Calculated properties

* ordered Ge0.75Si0.25 [#12]: PET-OMAD-S (machine-learned potential) formation energy from the elements 0.01 eV/atom